DFT results

Within SevenNet-0 (machine-learned potential), MgZn2O3 (R3, No. 146) is found to have a heat of formation of -1.9 eV atom⁻¹.
Within GGA-PBE, a neutral nitrogen interstitial defect in WRh3 (P63/mmc, No. 194) (+1% biaxial (0001) strain, 24-atom supercell, Rh-rich conditions) is found to have an E_form of 1.6 eV.
The (100) surface of HfZrN (Pmn21) (6.6 Å film) was studied in LDA, where its work function φ equals 2.9 eV.
Within GGA-PBEsol, a neutral selenium-on-sulfur antisite (site 3 of 3) in a sheet of Pt4SeS7 (36-atom host supercell) is found to have a calculated largest spacing between adjacent energy levels near the Fermi level of 1.636 eV and a calculated HOMO-LUMO gap of 1.636 eV.
the (100) Hg5Se2Te3 surface (Imm2, No. 44) (slab thickness = 4.6 Å) was studied in PET-OMat-S (machine-learned potential), where its surface energy σ equals 0.1 J m⁻².
lithium thiogermanate (Li4GeS4) (Cmcm, No. 63) was studied in GGA-PBE, where its electron band mass equals 0.69 m₀.
Within SCAN, a freestanding sheet of boron nitride (BN) is found to have an electron affinity (EA) of 0.8 eV.
A substitutional oxygen impurity at the nitrogen site in HfWN2 (P-6m2, No. 187) (1 in every 18 substituted) was studied in rev-vdW-DF2, where its electronic density of states near the Fermi level (within about 0.4 eV) equals 0.242 states/eV per atom.
The (100) surface of zirconium titanate (ZrTiO4) (Pmn21, No. 31) (slab thickness = 3.9 Å) was studied in GGA-PBEsol, where its electron affinity (EA) equals 3.4 eV.
Within PET-OMat-S (machine-learned potential), the (010) PdNiGe2 surface (Pmc21, No. 26) (slab thickness = 18.0 Å) is found to have a surface energy σ of 1.3 J m⁻².
Within GGA-PBEsol, the (010) FeCoB2 surface (Pmc21, No. 26) (slab thickness = 7.8 Å) is found to have a magnetic moment of 0.4 μB/atom.
TlIn3S4 (I-42m, No. 121) was studied in PET-OMat-S (machine-learned potential) (remark: doubtful: the cell and its end members may not have kept one structure), where its excess enthalpy over a mechanical mixture of I4/mcm TlS and I4/mcm InS equals 97.84 meV per atom.
The (11-20) surface of AgZn3 (P-6m2) (5.7 Å film) was studied in GGA-PBE (remark: doubtful), where its electronic density of states near the Fermi level (within about 0.2 eV) equals 0.373 states/eV per atom.
Within r²SCAN, the (010) Ta2AsP surface (Imm2, No. 44) (slab thickness = 6.7 Å) (remark: doubtful) is found to have an electronic density of states near the Fermi level (within about 0.2 eV) of 0.390 states/eV per atom.
InAlAsSb (R3m) was studied in r²SCAN (remark: doubtful: it includes the strain energy of another functional's geometry), where its heat of formation equals -0.4 eV atom⁻¹.
Within LDA, the (100) BiCuSeO surface (P4/nmm, No. 129) (slab thickness = 7.7 Å) is found to have a surface energy σ of 0.6 J m⁻².
the (110) zinc-blende magnesium selenide surface (slab thickness = 12.6 Å) was studied in rSCAN, where its calculated smallest direct gap equals 3.342 eV. In experiments on bulk MgSe (zincblende, F-43m), the band gap is 4.0 eV.
A substitutional phosphorus impurity at the silicon site (site 2 of 6) in SnGeSi3 (R3m, No. 160) (1 in every 18 substituted) was studied in GGA-PBEsol (remark: doubtful: it relaxed to a cell whose proportions differ from the given one's by over 8%), where its electronic density of states near the Fermi level (within about 0.4 eV) equals 0.146 states/eV per atom.
Within GGA-PBEsol, the neutral carbon self-interstitial in orthorhombic ditungsten carbide (24-atom host supercell) is found to have an electronic density of states near the Fermi level (within about 0.4 eV) of 0.489 states/eV per atom.
Within RPBE, a neutral tin-on-germanium antisite in Mg2SnGeO6 (R3, No. 146) (40-atom cell, chemical potentials of the pure elements) (remark: doubtful: it includes the strain energy of another functional's geometry) is found to have an E_form of 0.5 eV.
Pt4SSe3Te4 (P3m1, No. 156) was studied in PBE+D3(BJ), where its lattice constant a equals 3.898 Å and its length of lattice vector c equals 19.47 Å.
Within r²SCAN, Se substituting for C in Zr4CN3 (Pmmm) (1 in 4) is found to have an electronic density of states near the Fermi level (within about 0.4 eV) of 0.315 states/eV per atom.
Within r²SCAN, a neutral Al vacancy (site 1 of 3) in Al6P5N (P31m) (36-atom cell) (remark: doubtful: the moment doesn't fit the electron count, so bands are partly filled on this k-mesh) is found to have a net μ_spin per cell of 2.741 μB and a maximum site-projected spin moment of 0.303 μB.
Within GGA-PBEsol, TaMoN (P4/nmm) is found to have an electronic density of states near the Fermi level (within about 0.4 eV) of 0.284 states/eV per atom.